- Y2Pd5Ga5 [Pmmm]: r²SCAN unscreened plasma energy of free electrons 4.88 eV, least unscreened plasma energy over polarisations 4.64 eV, lowest plasmon 13.20 eV, plasmonic quality −ε1/ε2 at 633 nm 0.58, sunlight absorbed by an opaque piece 35 %, daylight through a 10 nm film 42 %